DFT results

Q: What does transition-state theory on r2SCAN+rVV10 give for the reaction O-H* + MoO2Cl2 → O-MoO2Cl* + HCl at a full inhibitor layer of hexanethiol (bound by HexSH + OH* → C6H13S* + H2O; 4.5 per nm²) on a-Al2O3 slab with 7.2 surface OH per nm² (in-plane cell area 1.11 nm², pressure of the gas 10 Pa) (remark: not checked against measurements; one patch of a glass that a learned potential made; the slab has a lower form; with estimated vibrations)?
A: The log10 of the prefactor of the reaction from the adsorbed state in s⁻¹ (400 °C) is 13.2 and the log10 of the rate constant of the reaction from the adsorbed state in s⁻¹ (400 °C) is 1.7.